Computed values

r²SCAN+rVV10 shifted to the HSE06 gap gives InHCl4 (C2/c) an onset of direct absorption at 1 per μm of 5.19 eV, a calculated onset above band gap of 0.07 eV, an onset of direct absorption at 10 per μm of 5.53 eV, a direct absorption at 589 nm of 0.00 per μm and an efficiency of an ideal solar cell 0.5 μm thick by direct absorption of 0.0 %. r²SCAN+rVV10 gives Ra2AmS6 (P42/nmc, No. 137) an electrons per atom (filled shells, Am 6d) of 2.3, an electrons per atom (filled shells, Am 5f) of 6.3, a band centre from the valence band top (filled shells, Am 5f) of -1.19 eV, an electrons per atom (filled shells, S 3p) of 4.7 and a band centre from the valence band top (filled shells, S 3p) of -2.53 eV.